* Al2 N1 P1 (P3m1), sheared by +4.5% between the [0001] and [1$\bar{1}$00] axes: r²SCAN+D3(BJ) strain energy per atom 5.176 meV/atom, τ$_{shear}$ 2.455 GPa
* Cd1 Hg2 Se4 Sn1 (Pmmm), (001) in-plane biaxial strain of -1.5%: PBEsol strain energy per atom 3.559 meV/atom, average in-plane stress (σ$_{xx}$ + σ$_{yy}$)/2 (tensile > 0) -1.582 GPa
* Sr4As2O (I4/mmm), +3% uniaxial strain along [110]: PBEsol strain energy per atom 5.748 meV/atom, axial stress under uniaxial loading (tensile positive) 2.277 GPa
* Er1 Zn5 (P6/mmm), uniaxially strained by -1.5% along [0001]: MACE-MPA-0 (machine-learned potential) strain energy per atom 1.693 meV/atom, axial stress under uniaxial loading (tensile positive) -2.178 GPa
* Co1 Mn1 Ni6 (P4/mmm), (001) in-plane biaxial strain of -1.6%: MEAM (force field) strain energy per atom 4.366 meV/atom, average in-plane stress (σ$_{xx}$ + σ$_{yy}$)/2 (tensile > 0) -4.011 GPa
* hexagonal LiIO$_3$, +2% biaxial (0001) strain at constant perpendicular cell length: MACE-MPA-0+D3(BJ) (machine-learned potential) strain energy per atom 4.157 meV/atom, average in-plane stress (σ$_{xx}$ + σ$_{yy}$)/2 (tensile > 0) 2.417 GPa
* In1 N2 Sc1 (R$\bar{3}$m), uniaxially strained by -1.5% along [0001]: PET-MAD-S 1.6 (machine-learned potential) strain energy per atom 2.886 meV/atom, axial stress under uniaxial loading (tensile positive) -5.246 GPa
* Ga4N3Cl3, sheet, +2% uniaxial strain along a shortest lattice vector, other dimensions held: PET-OMat-S+D3(BJ) (machine-learned potential) strain energy per atom 4.579 meV/atom, 2D uniaxial stress σ (positive in tension) 2.674 N/m